{"formula": "NbMoPt6", "sg": "P4/mmm, No. 123", "xc": "r²SCAN+rVV10", "average volume per atom [Å³ per atom]": 15}
{"formula": "MgZn2Te3O12", "sg": "P4/m, No. 83", "xc": "GGA-PBEsol", "average volume per atom [Å³ per atom]": 14}